We ran LDA on PBEsol geometries on randomly placed Nb atoms on Cu sites in Cu (space group Fm-3m, #225) (concentration of 2.9 per 100 host sites) and found that its g(E_F), electronic density of states per atom at the Fermi level is 0.35 states/(eV atom).